Crystal	Symmetry	Theory	Electronic band gap used (HSE06 hybrid functional, spin-orbit effects included) [eV]
Zn2SeS	P-4m2, #115	r²SCAN's bands fitted to HSE06's (with spin-orbit coupling)	2.58
InSbS3	P2_1/m, #11	r²SCAN's bands fitted to HSE06's (with spin-orbit coupling)	1.32
KLaTe2	R-3m, #166	r²SCAN's bands fitted to HSE06's (with spin-orbit coupling)	1.91
Cd2ZnSe3	Cc, #9	r²SCAN's bands fitted to HSE06's (with spin-orbit coupling)	1.62